{"compound": "Mg2C", "space_group": "Fm-3m", "system": "Se substituting for C, 1 in 16", "method": "BLYP", "remark": "doubtful: the moment doesn't fit the electron count, so bands are partly filled on this k-mesh", "cell spin magnetic moment [μB]": 0.812, "maximum site-projected spin moment [μB]": 0.004}
{"compound": "vacancy-ordered double perovskite Rb2SnBr6", "method": "PBEsol", "remark": "doubtful", "mean electronic dielectric constant ε∞": 3.639, "long-wavelength index of refraction (isotropic average)": 1.908}
{"compound": "SrWO4", "space_group": "C2/c", "system": "Ni-for-W substitution (NiW), 1 in 4", "method": "B1WC", "calculated max. energy gap near EF [eV]": 2.217, "calculated E_gap (HOMO-LUMO) [eV]": 1.610, "cell spin magnetic moment [μB]": 4, "maximum site-projected spin moment [μB]": 1.278}
{"compound": "MnBi2S4", "space_group": "C2/m", "system": "neutral Bi vacancy (6-fold site), 28-atom cell, from the pure elements", "method": "r2SCAN", "remark": "not the ground state", "formation energy E_f [eV]": 2.46}
{"compound": "CaNbBi2O8", "space_group": "Cmmm", "system": "(010)-oriented surface, 10.7 Å film", "method": "PBEsol", "DOS within ~0.2 eV of EF [states/eV per atom]": 0.171}
{"compound": "Ba3Al5", "space_group": "P6_3/mmc", "system": "neutral vacancy on the Ba sublattice (VBa) (14-fold site), 32-atom cell", "method": "N12-SX", "DOS within ~0.4 eV of EF [states/eV per atom]": 0.395}
{"compound": "Ge2As2Te5", "space_group": "P-3m1", "system": "Cr substituting for Ge, 1 in 8", "method": "HSE06", "calculated E_gap (HOMO-LUMO) [eV]": 0.101, "cell spin magnetic moment [μB]": 4, "maximum site-projected spin moment [μB]": 3.693}
{"compound": "RuCo2Ni", "space_group": "P-6m2", "method": "r2SCAN", "unit-cell edge length a [Å]": 2.564, "lattice constant c [Å]": 8.169, "mass per unit volume [g/cm3]": 9.916, "nearest-neighbor distance averaged over all atoms [Å]": 2.492, "minimum interatomic distance [Å]": 2.468}